Simulation summary

| Compound | Space group | Case | Functional | Remark | Result |
|---|---|---|---|---|---|
| Hf | P6$_{3}$/mmc | tensile loading in the [10-10] direction, uniaxial stress state | r²SCAN | past the first instability in r2SCAN | transverse strain ε_[-12-10] under an applied tensile strain of 22.5% -3.3 %; transverse strain ε_[-12-10] under an applied tensile strain of 25% -3.2 %; transverse strain ε_[-12-10] under an applied tensile strain of 27.5% -3.2 % |
| substitutional H on an O site in amorphous tin zinc oxide (Sn/Zn = 2/1) | - | defect charge -1, H bridging Sn and Zn at 1.72 and 2.11 Å respectively, H to nearest O 2.59 Å | r²SCAN | a learned potential made the glass; this method's wavenumbers just missed their lab check | highest harmonic vibrational frequency of H 1766 cm⁻¹; Bader charge of H -0.39 e |
| bare (111)-oriented nickel surface | - | Cl atom (in Cl4Mo; bonded to Mo, and to 2 Ni of the surface; one of 2 alike) of the adsorbed product of the step MoCl5 → MoCl4* + Cl*, surface coverage 1.20 nm⁻² | RPBE ΔSCF on r2SCAN+rVV10 geometries | its lab check passed, but had no case like this; the product may have lower forms | BE(Cl 2p3/2) relative to the Fermi edge with single-line experimental calibration 198.55 eV |
| amorphous oxide of In and Ga in the atomic ratio 3:1 | - | O atom (bonded to 3 In and 1 Ga at 1.88 to 2.35 Å), pristine, quenched model 7 | LAK on r2SCAN geometries | such values missed their lab check; a learned potential made the glass | ¹⁷O QCC (C_Q) 3.53 MHz |
| theta-Al$_{2}$O$_{3}$ | C2/m | Ga-on-Al substitution next to a N-on-O substitution (Ga$_{\mathrm{Al}}$–N$_{\mathrm{O}}$), charge 0, spin 1/2, on the Al site with 4 O at a mean 1.77 Å and the O site with 3 Al at a mean 1.79 Å, about C1 symmetry, nucleus: O with 3 Al at 1.75 to 1.88 Å, 2.85 Å from the atom with the most spin | PBEsol on HSE06 geometries | - | isotropic part of the ¹⁷O hyperfine tensor -1.30 MHz; electron–nuclear dipolar coupling constant T for ¹⁷O (A∥ = A$_{iso}$ + 2T) -2.88 MHz; C$_{Q}$(¹⁷O) 2.74 MHz; site spin magnetisation (Voronoi-cell integration) 0.016 electrons |
| wurtzite GaN | - | As-on-N substitution next to a P-on-N substitution (As$_{\mathrm{N}}$–P$_{\mathrm{N}}$), charge +1, spin 1/2, about C1 symmetry, nucleus: P with 4 Ga at 2.23 to 2.28 Å, part of the defect, 3.0 Å from the atom with the most spin | HSE | - | site spin magnetisation (Voronoi-cell integration) 0.252 electrons; site-projected net spin of s character (PAW sphere) 0.011 electrons; p-orbital spin population in the atom's PAW sphere 0.159 electrons; d contribution to the site's PAW-sphere spin magnetisation 0.006 electrons |
| β-phase Si$_{3}$N$_{4}$ (0001) surface functionalized with NH$_{2}$ at 6.0 groups/nm² and NH at 6.0 groups/nm² | - | etch step (*N)2SiF2 + CHF3(g) → (*N)SiF3 + *N(CHF2) (CHF3 breaking the Si-N back bond; once the site has reacted with 1 HF; the site also has a dative bond to *NH2), supercell cross-section 1.50 nm² | r2SCAN+rVV10 | - | calculated thin-slab bandgap (before the etch step, surface states included) 3.86 eV; calculated E$_{gap}$ (thin slab, incl. surface states, TS) 1.07 eV; calculated energy gap E$_{g}$ of the thin slab with its surface states after reaction, before product desorption 4.19 eV |
| isolated W adatom on Cu(100) covered with 0.25 ML of I | - | - | r2SCAN+rVV10 | not checked against measurements; it may sink or react before it hops; the added element's arrangement is assumed | adatom migration barrier for hopping in the most favorable direction 0.630 eV |
| dissociation of adsorbed RhCl(PF₃)₂ into adsorbed Rh(PF₃)₂ and Cl on B-precovered Rh(211) (11.2 B atoms per nm²) | - | 1.78 nm² of surface per periodic cell | harmonic transition-state theory on r2SCAN+rVV10//rev-vdW-DF2 | the same calculation in rev-vdW-DF2 missed its lab check on clean surfaces' barriers; the surface itself rearranges; a bond is so stretched that an adsorbate may be little more than its pieces; it may split as it lands; only an estimate, as no saddle converged; the slab's lower magnetic state isn't used; may be too fast, as any rise to the separated fragments isn't counted | log10 of the forward rate constant in s⁻¹ at 200 °C 10.2; log10 of the forward rate constant in s⁻¹ at 300 °C 10.6; log10 of the forward rate constant in s⁻¹ at 400 °C 10.9 |
| non-crystalline HfO$_{2}$ layer over a non-crystalline Al$_{2}$O$_{3}$ underlayer | - | Hf atom (bonded to 5 O at 2.03 to 2.76 Å; 1.8 Å from the defect's centre; 0.5 Å into the amorphous HfO2 from the interface) at an O vacancy (charge -2; 0.5 Å into the amorphous HfO2 from the interface) in a stack | PBEsol ΔSCF on HSE06 geometries | atoms' shifts narrowly missed their lab check; one small model of the interface; includes a wider rearrangement of the stack; the frozen core made Hf's shifts 21% too large in test molecules | Hf 4f BE shift vs. the same atom without the defect -1.39 eV; contribution of initial-state effects to the hafnium 4f XPS shift compared with the same atom without the defect -0.76 eV; final-state term of ΔE$_{B}$(Hf 4f) relative to the same atom in the defect-free model -0.63 eV |
| amorphous multicomponent oxide with In, Ga and Zn cations in a mole ratio of 1:4:1 | - | O atom (bonded to 1 In and 2 Ga; 2.53 Å from the defect) at an O vacancy holding one H (charge +1; as H on metal; the missing O was bonded to 3 Ga; nearest metals Ga at 1.7 Å, Ga at 1.9 Å, Ga at 2.4 Å, Ga at 3.6 Å and Ga at 3.8 Å) | r²SCAN | such values missed their lab check; a learned potential made the glass | ¹⁷O QCC (C_Q) 5.44 MHz; EFG asymmetry parameter η 0.49 |
| ZrCl4 adsorbed on a free monolayer of MoSe2 | - | coverage 0.66 per nm², intact | r2SCAN+rVV10 | - | nearest nonbonded approach of adsorbate Zr to surface Se 3.87 Å; largest-magnitude change in Zr-Cl bond length on adsorption (signed) 0.006 Å |
| amorphous oxide of In and Zn in the atomic ratio 1:3 | - | O atom (neighbours Zn at 1.91 Å (which has 3 O), Zn at 1.98 Å (4 O), Zn at 2.10 Å (4 O), In at 2.36 Å (5 O); 2.61 Å from the defect) at an O vacancy (charge 0; the missing O was bonded to 2 In and 2 Zn; nearest metals Zn at 1.8 Å, In at 2.2 Å, In at 2.2 Å, Zn at 2.4 Å and Zn at 3.1 Å), 1 eV broadening, energies calibrated against the measured ZnO peak | LAK with a full core hole on r2SCAN geometries | such values missed their lab check; a learned potential made the glass; it may ionize in a larger cell | O K-edge absorption onset at a cross section of 0.25 Mb 531.30 eV; center of mass of the O K-edge XAS spectrum between 528 and 548 eV 538.46 eV; location of the 1st of 3 maxima in the O K-edge absorption cross-section 533.2 eV; O K-edge NEXAFS peak energy (2nd peak out of 3) 534.5 eV; oxygen K-edge NEXAFS peak position (3rd peak out of 3) 546.0 eV |
| amorphous SiO$_{2}$ surface with an OH density of 4.1 nm⁻² | - | etch step (*O)SiF3 + HF(g) + NH3(g) → *OH + NH3(g) + SiF4(g) (HF breaking the last Si-O back bond, with NH3 as the proton's relay; once the site has reacted with 1 HF), one Si at the site coordinated before the step to F at 1.56, 1.57 and 1.57 Å and O at 1.59 Å, 1.45 nm² simulation cell | r2SCAN+rVV10 | this method missed its lab check on barriers; a barrierless path may exist; a higher saddle may lie on the way; one patch of a glass that a learned potential made; one site of one small amorphous model; the saddle covers only a later part of the step; the surface is metastable, as it has a lower form | reaction barrier with respect to the adsorbed reactant 0.54 eV; transition state energy with respect to the separated reactants -1.17 eV |
| uncovered, distorted (100) face of TaN in its cubic phase | - | surface N atom (bonded to 4 Ta, and to B of the adsorbate; 0.2 Å above the adsorbate-free surface's top heavy atom) beside intact adsorbed BCl3, surface coverage 0.65 nm⁻² | r2SCAN ΔSCF on r2SCAN+rVV10 geometries | its lab check passed, but had no case like this; the thin slab distorts; the surface is metastable, as it has a lower form; the slab is probably too thin, so it may be 0.4 eV off; a bond of the surface opens | BE(N 1s) relative to the Fermi edge with single-line experimental calibration 398.20 eV; N 1s BE shift from the substrate signal -0.22 eV; N 1s core-level shift excluding final-state screening, relative to the same line of the substrate -0.66 eV; N 1s XPS shift due to final-state effects, measured from the substrate's own peak 0.44 eV |
| Ti adatom on Pt(100) | - | - | transition-state theory on PBEsol with r2SCAN+rVV10's prefactor | the same calculation in r2SCAN+rVV10 missed its lab check on barriers; the adatom is metastable, as it's lower once it enters or rearranges the surface; the prefactor is assumed, and may be tenfold off | Γ$_{ex}$ per path for adatom exchange with a surface atom at 25 °C 74 s⁻¹; Γ$_{ex}$ per path for adatom exchange with a surface atom at 100 °C 11000 s⁻¹; Γ$_{ex}$ per path for adatom exchange with a surface atom at 250 °C 3e+06 s⁻¹; Γ$_{ex}$ per path for adatom exchange with a surface atom at 400 °C 7e+07 s⁻¹ |